Calculated properties

Sr5In (space group R32) by MACE-MPA-0 (machine-learned potential) => formation energy 0.0 eV per atom
B5N3Sb2 (space group Imm2) by GGA-PBEsol => formation energy -0.1 eV per atom
SrAu2O4 (space group I41/a) by r²SCAN => formation energy -1.2 eV per atom
Hf2MoCN2 (space group Imm2) by GGA-PBEsol => formation energy -1.2 eV per atom
Na2PbOTe (space group P4/mmm) by GGA-PBEsol => formation energy -1.0 eV per atom
Cd2Mg3ZnS6 (space group P1) by LDA (remark: doubtful: it includes the strain energy of another functional's geometry) => formation energy -1.1 eV per atom
YNiAs (space group P63/mmc) by mBEEF => formation energy -1.2 eV per atom
HfTa2WO10 (space group P4mm) by HSE => formation energy -2.7 eV per atom